Calculated properties

1. gas-phase dissociation of the loosely bound CH₂FCl⁻ complex into CH₂F⁻ and Cl: ωB97M-V//ωB97X-D3(BJ) (remark: not checked against measurements) reaction energy for dissociation at 0 K 3.71 eV
2. Sc_W defect in a free-standing 2H-WSe₂ monolayer: rev-vdW-DF2 (remark: such values missed their lab check) E(0/1+) - E_VBM -0.18 eV, E_CBM - E(0/1+) 1.78 eV, (+1/0) charge transition level relative to the vacuum level -5.50 eV, E(1-/0) - E_VBM 0.66 eV, E_CBM - E(1-/0) 0.94 eV, (0/-1) charge transition level relative to the vacuum level -4.65 eV
3. the reaction SiFI2* → SiFI* + I* on Si/Ti-terminated C54-TiSi2(131) (axes a < b < c): r2SCAN+rVV10//rev-vdW-DF2 (remark: not checked against measurements) reaction energy at infinite separation of the adsorbed species -0.94 eV
4. amorphous Al₂O₃ surface bearing 7.2 OH groups per nm², reaction PH3 → PH2* + H* (with the H going to the surface's O), 1.11 nm² slab cell, gas phase at 10 Pa: transition-state theory on optB88-vdW//r2SCAN+rVV10 (remark: r2SCAN+rVV10 missed its lab check on sticking probabilities; includes a surface proton's move; one patch of a glass that a learned potential made; other bonds change too; the product can fall back, so it assumes a further step that takes 1 s; the slab has a lower form) log10 of the net rate per site in s⁻¹ at 150 °C, for this reaction in the absence of competing ones -14.0, log10 of the net rate per site in s⁻¹ at 250 °C, for this reaction in the absence of competing ones -13.4, log10 of the net rate per site in s⁻¹ at 350 °C, for this reaction in the absence of competing ones -13.0, log10 of the net rate per site in s⁻¹ at 450 °C, for this reaction in the absence of competing ones -12.6
5. cubic diamond (C), N-H pair (N_{C}–Hᵢ), charge state +1, total spin 1/2, approximate point group C3v: r2SCAN on HSE06 geometries N↑ − N↓ summed over all C atoms 0.65 electrons, N↑ − N↓ summed over all H atoms 0.13 electrons, N↑ − N↓ summed over all N atoms 0.22 electrons
6. fluorine-on-oxygen substitutional defect in amorphous indium-gallium-zinc oxide (In:Ga:Zn molar ratio of 2:1:2), O position, pre-defect bond distances (Å): 1.94 (Ga), 1.98 (Zn), 1.99 (Zn), 2.22 (In), EC − EF = 0, ref. ½F₂ and ½O₂: HSE06 hybrid DFT (remark: a learned potential made the glass; not checked against measurements; one site in one model) formation energy at charge +1 -0.69 eV
7. bond scission of adsorbed CH₃CNC that gives CH₂CNC* and H* on ruthenium (0001): harmonic transition-state theory on rev-vdW-DF2 (remark: this method missed its lab check on barriers) log10 of the forward rate constant in s⁻¹ at 200 °C 9.9, log10 of the forward rate constant in s⁻¹ at 300 °C 10.4, log10 of the forward rate constant in s⁻¹ at 400 °C 10.7, 300 °C reverse rate constant per site at unit coverages, log10(k/s⁻¹) 7.8
8. the aqueous equilibrium [Fe(H2O)6]²⁺ + NH2OH ⇌ [Fe(NH2OH)(H2O)5]²⁺ + H2O, ligand, in any protonation state: hydroxylamine: LC-ωPBE-D3(BJ)/SMD//B3LYP-D4 with no outer waters (remark: the same calculation in ωB97M-V/SMD missed its lab check; the method's mean absolute error on like measurements is 8.8 log units) log10 of the association constant at 25 °C 1.9
9. tetragonal P42/nmc Hf₀.₅Zr₀.₅O₂ with Er substituting 6.25% of the cation sites and charge-compensating vacancies on 1.56% of the O sites, on a (001) polar-phase template at 0% epitaxial strain, in its own energetically favored orientation, one Hf₁₅Zr₁₅Er₂O₆₃ quasirandom configuration: r2SCAN+rVV10 (remark: the tetragonal cell is distorted, and is tetragonal only on average) mean BEC of Er 3.95 e, mean BEC of Hf 5.23 e, mean BEC of Zr 5.34 e, mean BEC of O -2.64 e
10. polar orthorhombic HfO₂ (space group 29) with cation-site Dy at 6.25% and compensating O vacancies on 1.56% of the O sublattice, all stresses relaxed to zero, one SQS model Hf₃₀Dy₂O₆₃, homogeneous (not domain-wall) switching with polar and spacer layers swapped: r2SCAN+rVV10 average relative displacement of anions and cations on polarization reversal 0.541 Å, Z* of an anion averaged over its travel -1.94 e
11. reaction Ta((CH3)3CN)(N(CH3)2)3* → Ta((CH3)3CN)(CH3NCH2)(N(CH3)2)2* + H* on Al-terminated Al3Ta(110): harmonic transition-state theory on RPBE//rev-vdW-DF2 (remark: the barrier may be too low, as DFT didn't follow the whole path; the reactant is unbound in this method, so this means little) log10 of the forward rate constant in s⁻¹ at 200 °C 0.1, log10 of the forward rate constant in s⁻¹ at 300 °C 2.2, log10 of the forward rate constant in s⁻¹ at 400 °C 3.8
12. adsorbed CH₂CH₂I on Mo(110): optB88-vdW//rev-vdW-DF2 (remark: the same calculation in rev-vdW-DF2 missed its lab check; some starts fell apart, so it may be short-lived) formation energy taking CH₄(g), HI(g) and H₂(g) as reference states 0.85 eV
13. Fe + Xe system (two neutral atoms in free space), lowest unrestricted SCF solution located: scalar-relativistic r2SCAN expectation value of S² at a separation of 2.2 Å 6.02, expectation value of S² at a separation of 2.4 Å 6.02, expectation value of S² at a separation of 2.6 Å 6.02, expectation value of S² at a separation of 2.8 Å 6.02, expectation value of S² at a separation of 3 Å 6.02, expectation value of S² at a separation of 3.25 Å 6.02
14. Si-C bond breaking by F⁻ in the water-solvated SiF₃-CH₃ cluster model of a low-dielectric-constant organosilicate, 2 extra explicit H2O, [etchant] = 1 M, associative pathway: DLPNO-CCSD(T)/CBS//B3LYP-D4 plus ωB97M-V/SMD solvation (remark: this method missed its lab check) largest free energy barrier at 25 °C measured from the reactants or any preceding minimum 138.7 kJ/mol, log10 k (Eyring, per bond, k in s⁻¹, 25 °C, 1 M etchant) -11.5
15. a shorted capacitor of wurtzite AlN (0001) between Al(111) electrodes, 8 cation planes thick, fcc Al strained to fit the film, abrupt single-domain model: PBEsol on r2SCAN+rVV10 geometries (remark: the same calculation in HSE06 missed its lab check; an electrode reconstructed) n-type SBH (polarization away from the interface) 1.82 eV, electron barrier height for polarization directed toward the interface 1.89 eV, Schottky barrier for holes ΦBp (P away from the contact) 2.40 eV, depth of the valence-band maximum below the electrode Fermi level (P toward the interface) 2.33 eV
16. gas-phase silylation Sc(MeCp)3 + SiH4 → Sc(MeCp)2(SiH3) + MeCpH, MeCpH: 1-methylcyclopentadiene: transition-state theory with Eckart tunneling on PBE0-D3(BJ)//ωB97X-D3(BJ) (remark: not checked against measurements) log₁₀ of the rate coefficient in cm³ molecule⁻¹ s⁻¹ at 100 °C in the high-pressure limit -24.0, log₁₀ of the rate coefficient in cm³ molecule⁻¹ s⁻¹ at 200 °C in the high-pressure limit -21.7, log₁₀ of the rate coefficient in cm³ molecule⁻¹ s⁻¹ at 300 °C in the high-pressure limit -20.3, log₁₀ of the rate coefficient in cm³ molecule⁻¹ s⁻¹ at 400 °C in the high-pressure limit -19.2